Simulation summary

## Co diffusion in bulk fcc Cu
GGA-PBEsol results
remark: the same calculation in r2SCAN missed its lab check
migration barrier of the pair of substitutional Co and a vacancy on Cu sites: 1.11 eV